First-principles data

ordered Mg<sub>0.5</sub>Zn<sub>0.5</sub>Sc (space group P4mm), Ga<sub>Zn</sub> center, 1 in 8
functional: r2SCAN+rVV10
substitutional energy: -0.50 eV

Al1 As3 B3 N1 (space group Amm2)
functional: r2SCAN meta-GGA
atomic volume: 13.2 Å³/atom

Al6 La2 Pd1 (10-10) surface (space group P-3m1), 10.5 Å film
functional: DFT (PBEsol)
surface energy γ: 1.07 J/m²

In1 Pu1 (101) surface (space group P4/mmm), 10.5 Å film
functional: DFT (PBEsol)
DOS near E<sub>F</sub> (about ±0.2 eV): 2.725 states/eV per atom
spin polarization near the Fermi level: 85.61 %
maximum site-projected spin moment: 5.306 μ_B

Ni4 S1, (001) thin film, about 10 Å thick, with Mn for the outermost Ni
functional: DFT (PBEsol)
DOS near E<sub>F</sub> (about ±0.2 eV): 0.784 states/eV per atom
spin polarization near the Fermi level: -8.69 %
maximum site-projected spin moment: 3.475 μ_B

Cd1 Se2 Te1 Zn2 (11-20) surface (space group P3m1), 6.3 Å film
functional: DFT (PBEsol)
E<sub>vac</sub> − E<sub>VBM</sub>: 5.53 eV

Rb2KYF6 (space group P21/c), neutral K interstitial, 40-atom cell, from the pure elements
functional: PET-OMat-S (machine-learned potential)
formation energy E<sub>f</sub>: 0.47 eV

Zr4Sb2AsP (space group P-3m1), (11-20) surface, 3.8 Å film
functional: r2SCAN meta-GGA
remark: doubtful: it includes the strain energy of another functional's geometry
surface energy γ: 1.14 J/m²

Ba2 Ga1 Pt3 (space group Pmm2), Si<sub>Ga</sub> center, 1 in 4
functional: HSE06 hybrid DFT
substitutional energy: -0.25 eV

Al1 In2 N6 Sc3 (space group P2/m), V<sub>In</sub><sup>0</sup> center, 24-atom cell
functional: r2SCAN meta-GGA
avg. 1NN radial relaxation around the defect (+ outward, − inward): 0.099 Å
maximum change in position of a host atom: 0.134 Å

hafnium germanate (HfGeO<sub>4</sub>) (space group I4<sub>1</sub>/a), Ir<sub>Ge</sub> center, 25% Ir
functional: mTASK
M<sub>tot</sub> per cell: 1 μ_B
maximum site-projected spin moment: 0.724 μ_B

Ge1 Pt2 Si2 (space group P2<sub>1</sub>/m)
functional: HSE06 hybrid DFT
DOS near E<sub>F</sub> (about ±0.2 eV): 0.260 states/eV per atom